Within r2SCAN+U, Cr2BaNaF9 [#14] is found to have a density of 4.24 g/cm³ and an energy above competing phases of -6 meV/atom.
MoSnSe5 [#1] was studied in r2SCAN+rVV10, where its density equals 5.47 g/cm³, its energy above competing phases equals 61 meV/atom and its cohesive energy equals 3.73 eV/atom.
CuGa2RhS5 [Pm] was studied in r2SCAN+rVV10, where its density equals 4.54 g/cm³, its energy above competing phases equals 0 meV/atom and its cohesive energy equals 4.21 eV/atom.
Within DFT-r2SCAN, IrNiMnScY [#57] is found to have a density of 7.94 g/cm³ and a states at Fermi level of 0.565 per eV per atom.
Within r2SCAN+U, BaMnF4 [Cmc21] is found to have a density of 4.66 g/cm³ and an energy above competing phases of -5 meV/atom. In the lab, it shows a density of 4.634 g/cm³ (orthorhombic, single crystal, 298 K, X-ray lattice constants).
Within r2SCAN+rVV10, GaAu3ZnSe4 [#8] is found to have a density of 8.52 g/cm³, an energy above competing phases of 69 meV/atom, a cohesive energy of 3.34 eV/atom and a states at Fermi level of 0.18 per eV per atom.
Na2MoO5 [#1] (spin polarisation off) was studied in r2SCAN+rVV10, where its density equals 3.68 g/cm³ and its cohesive energy equals 4.62 eV/atom.
BeMg4Si5F30 [#1] was studied in DFT-r2SCAN, where its density equals 3.15 g/cm³, its energy above competing phases equals 29 meV/atom and its cohesive energy equals 5.05 eV/atom.
Within DFT-r2SCAN, ZrPtNa2O5 [#62] is found to have a density of 6.31 g/cm³ and a cohesive energy of 5.08 eV/atom.
Within DFT-r2SCAN, AuRuTa2 [#51] is found to have a density of 16.46 g/cm³, an energy above competing phases of 29 meV/atom, a cohesive energy of 6.67 eV/atom and a states at Fermi level of 0.42 per eV per atom.
Within r2SCAN+U, AgCuNi2Fe2O10B2 [#55] is found to have a density of 5.44 g/cm³, an energy above competing phases of 66 meV/atom and a states at Fermi level of 0.10 per eV per atom.
AgCrZr2 [#129] was studied in DFT-r2SCAN, where its density equals 7.42 g/cm³, its energy above competing phases equals 41 meV/atom, its cohesive energy equals 4.47 eV/atom and its states at Fermi level equals 0.66 per eV per atom.